Simulation summary

[optB88-vdW//rev-vdW-DF2] elementary step CH2CCH* + * → CHCCH* + H* on TaSi2(10-12) with Si termination (remark: the same calculation in rev-vdW-DF2 missed its lab check; the surface itself rearranges): activation energy (Ea) relative to the adsorbed reactant state = 0.85 eV
[HSE06-D3(BJ)//r2SCAN+rVV10] clean m-HfO2(001), etch step HCl(g) → Cl (on 2 Hf) + H (on 1 O) (HCl splitting its H-Cl bond, starting over Hf and O), surface area of 1.06 nm² per cell (remark: not checked against measurements; other bonds change too; the surface is metastable, as it has a lower form): reaction energy ΔE for the same dissociation step (most stable product found relative to the isolated reactants, possibly bonded differently than in the equation) = -3.17 eV
[harmonic transition-state theory on RPBE//rev-vdW-DF2] conversion of adsorbed Rh(acac)3 and adsorbed atomic oxygen into adsorbed Rh(CH3C(O)CHC(CH2)O)(acac)2 and adsorbed OH on Rh(211), acac: acetylacetonate: log10(kf/s⁻¹) at 200 °C, per site at unit coverages = -11.2, log10(kf/s⁻¹) at 300 °C, per site at unit coverages = -7.2, log10(kf/s⁻¹) at 400 °C, per site at unit coverages = -4.4, lg(k_rev/s⁻¹) at 300 °C, site-normalised, unit coverages = -9.2
[r2SCAN + T-matrix and Boltzmann transport] diamond-cubic Ge (Fd-3m), Be on Ge's site, charge -2, no free-carrier scattering, 1e20 defects/cm³ (remark: this method missed its lab check on dopants that give free carriers): lattice contribution to the thermal conductivity at 200 K = 68.7 W/(m·K), lattice contribution to the thermal conductivity at 400 K = 36.0 W/(m·K), lattice contribution to the thermal conductivity at 600 K = 24.3 W/(m·K)
[B2GP-PLYP-D3(BJ)//ωB97X-D3(BJ)] the gas-phase dissociative ionization e⁻ + Rh(NH2)(OAc)2 → Rh(NH2)(OAc) + OAc⁺ (rearranged) + 2 e⁻ (remark: not checked against measurements): reaction threshold energy from thermochemistry at 0 K = 10.91 eV
[LAK ΔSCF on r2SCAN geometries] a-In–Ga–Zn–O with cation ratio In:Ga:Zn = 1:2:1, metal with a share of the trapped electrons at an O vacancy (charge 0) (remark: not checked against measurements; a learned potential made the glass; some sites include a lasting rearrangement of the glass): Ga 2p BE shift vs. the defect-free film's Ga mean (average of 19 Ga sites) = -0.35 eV, lowest shift in Ga 2p core-electron binding energy (ΔCEBE) among 19 gallium sites, measured from the gallium mean in the defect-free film = -0.81 eV, Ga 2p core-level binding energy shift relative to the Ga average in the defect-free film (maximum over 19 sites where the atom is Ga) = 0.05 eV, 1σ of the Ga 2p CLS (N = 19 sites with Ga as that atom) = 0.27 eV, In 3d BE shift vs. the defect-free film's In mean (average of 11 In sites) = -0.43 eV, lowest shift in In 3d core-electron binding energy (ΔCEBE) among 11 indium sites, measured from the indium mean in the defect-free film = -1.00 eV
[rev-vdW-DF2] elementary step CHC(CH)N* + * → CHCCH* + N* on Mo(111) (remark: not checked against measurements): reaction energy at infinite separation of the adsorbed species = -0.63 eV
[PBE0-D3(BJ)//ωB97X-D3(BJ)] gas-phase ion-pair formation e⁻ + InH2(NEtMe) → InH2⁻ + NEtMe⁺ (rearranged) + e⁻ (remark: not checked against measurements): reaction threshold energy from thermochemistry at 0 K = 6.49 eV
[r2SCAN] Ti interstitial in a-Ta50C25N25, seeded in the largest open-volume sites and relaxed, site-averaged (remark: this method missed its lab check; a learned potential made the glass; a lower path may be missing; the glass settled further at some sites; single hops understate the barrier to diffusion): Em of the easiest single hop = 2.17 eV, formation energy of the saddle-point configuration of the lowest-barrier hop, with μ_Ti = E(bulk Ti) = 0.85 eV
[transition-state theory on r2SCAN+rVV10] bare Pt(111), reaction [C2H5O]* + Ru(tmm)(CO)3 → [C2H5O]Ru(tmm)(CO)2* + CO (Ru(tmm)(CO)3 = tricarbonyl(trimethylenemethane)ruthenium) at a full inhibitor layer of ethanol (bound by EtOH → C2H5O* + ½ H2; 4.2 per nm²), 1.67 nm² cell, gas at 10 Pa (remark: not checked against measurements; an unconfirmed saddle; the reference layer relaxed to a lower form; with estimated vibrations): log10 of the net turnover frequency in s⁻¹ at 150 °C, neglecting competing reactions = -16.0, log10 of the net turnover frequency in s⁻¹ at 250 °C, neglecting competing reactions = -13.3, log10 of the net turnover frequency in s⁻¹ at 350 °C, neglecting competing reactions = -11.5
[scalar-relativistic ωB97M-V] K–Cd pair (neutral atoms, isolated), lowest state found, head-on (180° c.m. scattering), c.m. energies (remark: not checked against measurements): minimum approach distance at an energy of 1000 eV = 0.591 angstrom, minimum approach distance at an energy of 3000 eV = 0.4006 angstrom
[r2SCAN+rVV10] (Be, O)-codoped rock-salt GaN with 8.33% of the cations replaced by Be and 8.33% of the anions by O, fully relaxed, single Ga44Be4N44O4 SQS: cell volume divided by the number of cation sites = 18.53 Å³